* PbTaCSn (No. 156): PBE volume per atom 22.1 Å^3/atom
* barium monoferrite (Fe2BaS4), ε_[100] = +1%, uniaxial: CHGNet 0.3.0 (machine-learned potential) volume per atom 21.0 Å^3/atom
* SnGeSiTe6 (No. 9): SevenNet-0 (machine-learned potential) (remark: doubtful: it relaxed to a cell whose proportions differ from the given one's by over 8%) min. optical phonon freq. at Γ (imag. as negative) 14.46 cm⁻¹
* ZnMg2O3 (No. 164): LDA calculated band gap 3.37 eV
* WTiO5 (No. 26), +2% biaxial strain parallel to (001), zero out-of-plane strain: PBE electron band mass 1.34 m_0
* Al4TeSeP2 (No. 42): PBEsol d_max from Al to its first coordination shell 2.676 Å
* Pb2Sb2O5 (No. 164): LAK (remark: doubtful: the gap is so narrow that the bands may be inverted) harmonic mean of the directional hole effective masses 0.560 m_0
* TaMoIr3Co3 (Amm2), +0.75% biaxial strain in the (010) plane: PBEsol length of lattice vector a 4.293 Å, unit-cell parameter b 5.341 Å, unit-cell parameter c 9.221 Å, D_calc 16.18 g cm⁻³, nearest-neighbor distance averaged over all atoms 2.568 Å, min. Co–1NN distance 2.506 Å
* Zr2SrBaO6 (No. 38), +4.5% biaxial strain parallel to (001), zero out-of-plane strain: PBEsol energy relative to the unstrained structure 60.60 meV atom⁻¹, half-trace of the in-plane stress tensor (compression negative) 13.75 GPa
* WCdMg2Te6 (No. 44): r2SCAN formation energy from the elements -0.17 eV/atom
* stannite ZnCu2GeSe4: r2SCAN (remark: doubtful: the gap is so narrow that the bands may be crossed or inverted) calculated band gap 0.09 eV; vs measured: ZnCu2GeSe4 (phase not stated): band gap = 1.63 eV (direct)
* ZnHgMg2O4 (No. 123): r2SCAN volume per atom 11.2 Å^3/atom
* ordered W0.5Mo0.5O3 (No. 123): PET-MAD-S 1.6 (machine-learned potential) K0 219 GPa
* NbTaO5 (No. 6), ε_[001] = +1.5%, uniaxial: MACE-MPA-0 (machine-learned potential) (remark: doubtful) energy relative to the unstrained structure 1.211 meV atom⁻¹, longitudinal stress in uniaxial tension (+) or compression (−) 1.705 GPa
* ordered Sn0.6Ge0.2Si0.2 (No. 160): GFN1-xTB (tight binding) arithmetic mean of the Voigt and Reuss shear moduli 18.72 GPa, E_VRH 51.14 GPa, elastic stiffness coefficient c11 92.22 GPa, elastic stiffness coefficient c12 59.26 GPa, elastic stiffness coefficient c13 43.47 GPa, elastic stiffness coefficient c33 97.05 GPa
* Sn3GeSi2N8 (No. 6), -1% (001) biaxial strain: PBE length of lattice vector a 8.250 Å, unit-cell parameter b 3.175 Å, unit-cell parameter c 8.404 Å, D_calc 5.117 g cm⁻³, nearest-neighbor distance averaged over all atoms 1.850 Å, min. Si–1NN distance 1.739 Å